tetragonal ZrRb2Cl4Br2 (101) (space group I4/m), t_film = 11.9 Å | r²SCAN | electron affinity 3.3 eV
MgPSe3, S replacing Se in a sheet, site fraction 1/24 | r2SCAN+D3(BJ) | electron affinity 3.7 eV
monoclinic SnCd2O4 (010) (space group C2/m), t_film = 8.2 Å | HISS+SOC | electron affinity 4.1 eV
Cs2KCrBr6 (space group Fm-3m), (110) surface, 11.8 Å film | HSE12 | electron affinity 3.8 eV